Computed values

Q: What does r2SCAN+rVV10 give for a free-standing (011) slab of polar orthorhombic (Pca21) HfO2 with 8 cation layers (polar axis along c, 1×2 cell, F⁻ adsorption on the positive face and F-for-O substitution on the negative face, 1 of each per 74 Å² cell) (remark: not checked against measurements; the k-mesh can miss a band edge)?
A: The electron affinity from the bulk CBM at the positive polar surface is 2.28 eV and the χ (bulk CBM, P⁻ surface) is 2.66 eV.

Task: estimate the r2SCAN result for the Ni-site vacancy at the Ni/Si-terminated surface of the MnP-type NiSi(010) slab (ideal, unreconstructed surface) (remark: not checked against measurements; its lowest form is Si vacancy plus Ni vacancy plus Si on Ni's site plus Ni adatom; a lower form of the defect may exist; this ideal face wouldn't be stable in equilibrium).
Answer: ΔEf^eff vs. stoichiometric bulk at 300 °C 0.18 eV

Q: What does PBEsol on r2SCAN+rVV10 geometries give for Al on the Ti site at the 180° ferroelectric domain wall on the (100) plane in tetragonal PbTiO3 (coherently strained on SrTiO3, defect in the -1 charge state at (0.5, 0.5, 0.5) of the non-polar reference cell, areal defect density on the wall 1/65 Å⁻²) (remark: not checked against measurements; uncorrected for its images' field, which can attract the wall)?
A: The binding energy of the defect to the domain wall, positive for attraction is 0.121 eV and the magnitude of the energy change of the defect from one domain to the other is 0.001 eV.

Task: estimate the transition-state theory with Eckart tunneling on PBE0-D3(BJ)//ωB97X-D3(BJ) result for the gas-phase protolysis Pt(CH3)2(cod) + HCl → Pt(CH3)(cod)Cl + CH4 (cod: 1,5-cyclooctadiene) (remark: the same calculation in ωB97M-V missed its lab check on rates).
Answer: base-10 logarithm of the limiting high-pressure rate constant k∞ in cm³ molecule⁻¹ s⁻¹ at 100 °C -18.5, base-10 logarithm of the limiting high-pressure rate constant k∞ in cm³ molecule⁻¹ s⁻¹ at 200 °C -17.5, base-10 logarithm of the limiting high-pressure rate constant k∞ in cm³ molecule⁻¹ s⁻¹ at 300 °C -16.8 and base-10 logarithm of the limiting high-pressure rate constant k∞ in cm³ molecule⁻¹ s⁻¹ at 400 °C -16.3

Task: estimate the RPBE//rev-vdW-DF2 result for the reaction MoOCl4(g) + 11/4 SiH3CH3(g) → MoSi2(s) + 3/4 SiCl4(g) + CO(g) + 17/4 H2(g) + 7/4 CH4(g) + HCl(g) (remark: this method missed its lab check, putting depositions too far uphill).
Answer: ΔE_elec of reaction -0.95 eV, reaction free energy at 200 °C with each gas at 1 bar -3.84 eV, reaction free energy at 300 °C with each gas at 1 bar -4.37 eV and reaction free energy at 400 °C with each gas at 1 bar -4.91 eV

Task: estimate the ωB97M-V/SMD//B3LYP-D4 result for the aqueous cleavage of the Si-H bond of Si(SiH3)3-H (a cluster model of silicon) by water (helped by F⁻) (associative pathway, 3 additional explicit waters, etchant concentration 1 mol/L) (remark: this method missed its lab check).
Answer: electronic part (gas phase) of the Gibbs activation barrier at 25 °C 16.7 kJ mol⁻¹, continuum solvation correction ΔΔG_solv to the free-energy barrier at 25 °C 62.6 kJ mol⁻¹, zero-point component ΔE_ZPE of the Gibbs activation energy at 25 °C -2.4 kJ mol⁻¹, finite-temperature enthalpy correction to the Gibbs free energy barrier (without ZPVE) at 25 °C 0.9 kJ mol⁻¹ and ΔG‡ − ΔH‡ at 25 °C (entropic term, −TΔS‡) 52.8 kJ mol⁻¹

Task: estimate the HSE06 ΔSCF on r2SCAN+rVV10 geometries result for a C atom (in C3H6O; bonded to O and 2 C, and to O of the surface) of reacted acetone (inserted into a surface Si-O bond) on dried amorphous SiO2, with strained, exposed Si and 1.4 free OH per nm² (coverage 0.69 per nm²) (remark: its lab check passed, but had no case like this; one small patch, and a learned potential made the glass; the surface is metastable, as it has a lower form; other products may be lower).
Answer: C 1s core-electron binding energy (CEBE) from the adsorbate-free substrate's vacuum level on a scale anchored to one measured line 294.24 eV

Task: estimate the one-shot HSE06 on r2SCAN+rVV10 orbitals and geometries result for an unsupported 6-cation-layer ZrO2 (-111) slab cleaved from the monoclinic P21/c phase (bare slab, 2 Al_Zr + 1 V_O per 44 Å² cell, Al in the topmost cation layer) (remark: not checked against measurements).
Answer: Al solution energy referenced to α-Al2O3 and m-ZrO2 0.874 eV per Al

Task: estimate the r2SCAN+rVV10 with HSE06 band edges result for substitutional Re on the Mo site (Re_Mo) in 3R-molybdenum disulfide (at chemical potentials of 0 eV (Re) and 0 eV (Mo) with respect to the elemental reference phases) (remark: not checked against measurements).
Answer: formation energy E_f of the defect with charge +1 for a Fermi level at the top of the valence band 0.94 eV, formation energy E_f of the defect with charge 0 for a Fermi level at the top of the valence band 2.13 eV and energy of defect formation with the Fermi level at the gap centre 1.65 eV

Task: estimate the HSE06 result for Cl_O in amorphous In-Ga-Zn-O (In:Ga:Zn = 1:3:6) (O site originally coordinated by two Ga (1.82, 1.83 Å) and one Zn (1.98 Å), Fermi level at the CBM, referenced to ½Cl2 and ½O2) (remark: a learned potential made the glass; not checked against measurements; one site in one model).
Answer: defect formation energy, q = +1 3.09 eV

Q: What does PBEsol give for wurtzite Al0.75Sc0.25N co-doped with Ca on 4.17% of cation sites and O on 4.17% of anion sites (single-domain, fully relaxed Al34Sc12Ca2N46O2 supercell, one special quasi-random structure) (remark: the same calculation in r2SCAN+rVV10 missed its lab check)?
A: The piezoelectric charge coefficient (d33) is 20.1 pm/V, the piezoelectric charge coefficient (d31) is -7.4 pm/V, the piezoelectric charge coefficient (d15) is -3.2 pm/V and the substrate-clamped piezoelectric response d33,f along c is 11.30 pm/V.

Task: estimate the DD-r2SCAN result for C on N's site next to interstitial H in beta-Si3N4 (P63/m) (in its lowest form at each charge) (remark: not checked against measurements).
Answer: algebraically smallest eigenvalue of Pij, the elastic dipole tensor, in the 0 charge state (positive if the crystal expands) 2.7 eV, P2 (q = 0), elastic dipole tensor eigenvalue with P1 ≤ P2 ≤ P3 (positive for expansion) 8.0 eV and largest principal value of the elastic dipole tensor in charge state 0 (positive for lattice expansion) 10.6 eV

Q: What does r2SCAN give for substitutional W on the Ta site (W_Ta) in LiNbO3-type lithium tantalate (remark: the spin is unsure)?
A: The number of unpaired electrons per defect of charge +1 is 0.0, the number of unpaired electrons per defect of charge 0 is 1, the number of unpaired electrons per defect of charge -1 is 2, the number of unpaired electrons per defect of charge -2 is 3, the on-site magnetic moment of W in the 0 charge state, integrated over the PAW sphere is 0.74 μB and the on-site magnetic moment of W in the -1 charge state, integrated over the PAW sphere is 1.44 μB.

Q: What does scalar-relativistic r2SCAN give for a single gas-phase pair of neutral Ag and Te atoms (ΔE = E_pair − ΣE_atom, lowest electronic state identified) (remark: not checked against measurements)?
A: The interatomic potential at 0.35 Å is 9130.7 eV, the interatomic potential at 0.4 Å is 6332.0 eV, the interatomic potential at 0.45 Å is 4594.4 eV, the interatomic potential at 0.5 Å is 3419.8 eV, the interatomic potential at 0.6 Å is 1944.4 eV and the interatomic potential at 0.7 Å is 1123.6 eV.

Q: What does LDA on r2SCAN+rVV10 geometries give for a free-standing (001) film of 2 cation layers cut from tetragonal (P42/nmc) Hf0.5Zr0.5O2 (indexed on a 3.6 × 3.6 × 5.2 Å cell, Hf and Zr in alternate planes, with 2 H2O taken up on each face per 26 Å² cell) (remark: the same calculation in r2SCAN+rVV10 missed its lab check; the film left that phase as it relaxed, and what it became depends on the search; the bare film was held to its symmetry)?
A: The adsorption energy per H2O relative to the bare film (negative if favorable) is -1.782 eV.

Task: estimate the binary-encounter-Bethe (BEB) theory on Hartree-Fock orbitals with an ωB97M-V threshold result for gaseous C2H3F (name: fluoroethylene) (remark: not checked against measurements).
Answer: electron energy at which the ionization cross section peaks 90 eV

Task: estimate the r2SCAN with HSE06 band edges + a polaron self-interaction correction result for substitutional Zn on the Ti site (Zn_Ti) in cubic perovskite strontium titanate (remark: may be too deep; a charge may not be stable; the host's gap is unsure; the carriers probably lie mostly on the host's atoms).
Answer: transition level ε(-2/-1) measured from the VBM 0.46 eV and transition level ε(-2/-1) measured down from the CBM 2.87 eV

Q: What does HISS give for interstitial-type H defect near the boundary of non-crystalline HfO2 on non-crystalline SiO2 (distance to interface 2 = 2.5 Å, in a-SiO2, CN(O) = 1 at q = +1, CN(Si) = 1 at q = -1, EF - E_VBM(a-HfO2) = 0, μ referenced to H2 molecules) (remark: one site in one model; includes a wider rearrangement of the stack; the H stays a proton, with its electrons on the stack's own atoms; not checked against measurements)?
A: The formation energy (q = 0) is 1.54 eV.

Q: What does r2SCAN give for S on O's site in B-Ta2O5 (C2/c) (on the 4e site with 2 Ta neighbours at a mean 1.91 Å)?
A: The QTAIM charge of the S atom with the defect in the +6 charge state is 2.54 e and the QTAIM charge of the S atom with the defect in the 0 charge state is -0.94 e.

Task: estimate the LDA result for polar orthorhombic (Pca21) HfO2 with Y on 6.25% of the cation sites, Si on 3.12% of the cation sites and compensating vacancies on 1.56% of the O sites (stress-free, one quasi-random Hf29Y2SiO63 cell, uniform polarization reversal with oxygen crossing the cation planes, through Pbcm) (remark: not checked against measurements).
Answer: ferroelectric switching barrier 142.1 meV per formula unit, energy difference between the reversed and initial states at fixed dopant positions 10.0 meV per formula unit and Psp (half the switching charge along c) 70.3 μC/cm2

Task: estimate the LAK on r2SCAN geometries result for an O atom (bonded to 1 In and 3 Zn; 2.88 Å from the defect) at an O vacancy holding one H (charge +1; as H on metal; the missing O was bonded to 3 Ga; nearest metals Ga at 1.6 Å, Ga at 2.1 Å, Ga at 2.7 Å, Ga at 2.8 Å and In at 3.3 Å) in melt-quenched amorphous InGaZnO4 (quench rate 3 K/ps) (remark: such values missed their lab check; a learned potential made the glass; includes a lasting rearrangement of the glass).
Answer: oxygen-17 quadrupolar coupling C_Q 1.51 MHz

Q: What does r2SCAN ΔSCF on HSE06 geometries give for an O atom (bonded to 1 H at 1.00 Å, 1 Si at 1.68 Å and 1 Ga at 2.15 Å; bonded to the added H; 0.6 Å into the amorphous InGaZnO4 from the interface) at interstitial H (charge +1; at the interface) in a stack of amorphous InGaZnO4 with an amorphous SiO2 overlayer (remark: atoms' shifts narrowly missed their lab check; one small model of the interface; includes a wider rearrangement of the stack)?
A: The ΔBE(O 1s) vs. the interior mean of defect-free amorphous InGaZnO4 is 1.99 eV.

Q: What does scalar-relativistic r2SCAN give for a single gas-phase pair of neutral Ba and Tl atoms (lowest-energy state found, ratio of the interatomic potential to the unscreened nuclear repulsion) (remark: not checked against measurements)?
A: The Coulomb screening function at an internuclear distance of 0.4 Å is 0.0577, the Coulomb screening function at an internuclear distance of 0.45 Å is 0.0456, the Coulomb screening function at an internuclear distance of 0.5 Å is 0.0368, the Coulomb screening function at an internuclear distance of 0.6 Å is 0.0246, the Coulomb screening function at an internuclear distance of 0.7 Å is 0.0167 and the Coulomb screening function at an internuclear distance of 0.8 Å is 0.0117.

Task: estimate the rev-vdW-DF2 result for the reaction Co(CH3C(O)CHC(CH2)O)(acac)2* → Co(acac)2* + CH3C(O)CHC(CH2)O* on Si-terminated CoSi2(111) (acac: acetylacetonate) (remark: this method puts whole depositions too far uphill).
Answer: reaction energy with each species adsorbed separately -0.67 eV

Q: What does B2GP-PLYP-D3(BJ)//ωB97X-D3(BJ) give for the unimolecular decomposition of TaO2I(g) to TaO2(g) and I(g) (remark: not checked against measurements)?
A: The bond dissociation energy at 0 K is 3.30 eV.

Task: estimate the DD-PBE0 on HSE06 geometries result for the N interstitial (N_i) in baddeleyite (zirconia) (charge +2, spin 1/2, about C1 symmetry, nucleus: Zr with 7 O at 2.02 to 2.26 Å and 1 N at 2.61 Å, 2.61 Å from the atom with the most spin) (remark: the isotropic part lacks core polarization).
Answer: axial hyperfine parameter b of ⁹¹Zr (defined by A∥ = a + 2b) -0.99 MHz

Task: estimate the LAK on r2SCAN geometries result for an H atom (neighbours Zn at 1.75 Å (which has 3 O), Ga at 1.88 Å (4 O); nearest O at 2.55 and 2.59 Å; H at 1.77 Å) with the most spin in its sphere at an O vacancy holding two H (charge +1; as two H on metals; the missing O was bonded to 2 Ga and 1 Zn; nearest metals Zn at 1.8 Å, Ga at 1.9 Å, Ga at 2.2 Å, Ga at 3.0 Å and Ga at 3.3 Å) in amorphous Ga-Zn oxide (Ga:Zn = 2:1) (remark: a learned potential made the glass; the structure isn't a minimum in HSE06; this form is never the stable one in HSE06).
Answer: ¹H Fermi contact hyperfine coupling 687 MHz, weakest principal hyperfine coupling to the hydrogen-1 nucleus 682 MHz, second-strongest principal hyperfine coupling to the hydrogen-1 nucleus 686 MHz and ¹H A-tensor principal value (largest by absolute value) 693 MHz

Task: estimate the HSE06+rVV10 on r2SCAN+rVV10 geometries result for single Ag atom on freestanding pristine monolayer HfSe2 in the 1T phase (remark: the same calculation in r2SCAN+rVV10 missed its lab check).
Answer: maximum binding energy over all sites, relative to the free atom (positive = bound) 1.42 eV

Q: What does HSE06 give for substitutional Zn on the Ga site (Zn_Ga) in β-gallium oxide (charge-state-specific ground-state geometry) (remark: not checked against measurements)?
A: The transition level ε(0/+1) measured from the VBM is 0.69 eV, the d(ET − EV)/dp, +1/0 level is -15 meV/GPa and the d[EC − ε(+1/0)]/dP is 61 meV/GPa.

Q: What does r2SCAN give for a vacancy on the Ta sublattice complexed with substitutional Zn on the Ta site (V_Ta–Zn_Ta) in θ-tantalum nitride (at the lowest point of the migration energy curve) (remark: not checked against measurements)?
A: The minimum principal component of the elastic dipole tensor (positive = expansive) is -29.1 eV, the intermediate eigenvalue of the elastic dipole tensor (positive for lattice expansion) is -2.2 eV and the elastic dipole tensor, max. principal value (> 0 for expansion) is -0.8 eV.

Q: What does r2SCAN ΔSCF give for an O atom (bonded to 2 Hf at 2.06 to 2.21 Å and 2 Zr at 2.22 to 2.66 Å; 2.1 Å from the defect's centre; 4.0 Å into the orthorhombic Hf0.5Zr0.5O2 from the electrode's outer plane that the polarization points away from) at an O vacancy (3.9 Å into the orthorhombic Hf0.5Zr0.5O2 from the electrode's outer plane that the polarization points away from) in a stack of W(001)/orthorhombic Hf0.5Zr0.5O2/W(001) stack with 6.0 extra O atoms per nm² (remark: atoms' shifts narrowly missed their lab check; one small model of the interface; the stack has a lower, rebuilt form; includes a wider rearrangement of the stack)?
A: The ΔEB(O 1s) relative to the same atom in the defect-free system is 0.51 eV.

Q: What does rev-vdW-DF2 give for the band of the Mo-Cl stretch of Cl bonded to Mo (mixed with the skeletal bend at Mo bonded to C, Cl and two O; one mode per cell) at the reacting site after the step C-H* + MoO2Cl2 → C-MoO2Cl* + HCl on hydrogen-terminated diamond (111) surface with one H on each surface C (cell area 0.9 nm²) (remark: not checked against measurements; the product may have lower forms)?
A: The infrared intensity per cell for polarization perpendicular to the surface is 10 km/mol.